Simulation summary

trigonal Ga4NP2Sb [P3m1], +2% strain applied along the [1-100] axis; HSE; density of states within about 0.2 eV of the Fermi level 0.067 states/eV per atom; energy relative to the unstrained cell 1.739 meV/atom; uniaxial stress, positive in tension 1.156 GPa
orthorhombic Sc4Zn3CdSn4 [Imm2]; PET-MAD-S 1.6 (machine-learned potential) (remark: doubtful: the cell and its end members may not have kept one structure); energy of mixing from ScZnSn and ScCdSn in the P63/mmc structure 11.14 meV/atom
rhombohedral InGaAsSb [R3m]; mBEEF; density of states within about 0.2 eV of the Fermi level 0.070 states/eV per atom
monoclinic Cu2CdSiSeTe3 [Cm]; r2SCAN+rVV10+SOC; hole mass (harmonic mean over directions) 0.175 m_e
tetragonal OsPt4 [I4/m]; SevenNet-l3i5 (machine-learned potential); formation energy 0.00 eV per atom
CaHg2Zn2Te5 [R3m]; PBE0-1/3; volume 33.9 Å³ per atom
Mg2PbGeAs4 [I-4]; HSE; formation energy -0.29 eV per atom
hexagonal ScTeH [P-6m2]; PBE0; volume 16.5 Å³ per atom
NbNi [P4/mmm]; r²SCAN; density 8.970 g/cm³; mean distance to the nearest neighbour 2.703 Å; lattice constant a 2.716 Å; lattice constant c 3.805 Å; mean distance from the Ni site to its 12 nearest neighbours 2.707 Å
tetragonal Sr2MnO2F2 [I4/mmm], constrained to the Sr2CuO2F2 lattice; GGA-PBEsol (remark: without LO-TO splitting); highest zone-center phonon 454 cm⁻¹
orthorhombic Ta3VCo2 [Fmm2]; r²SCAN; volume 14.6 Å³ per atom
orthorhombic ZrRuAl2 [Cmcm]; r²SCAN; density of states within about 0.2 eV of the Fermi level 0.800 states/eV per atom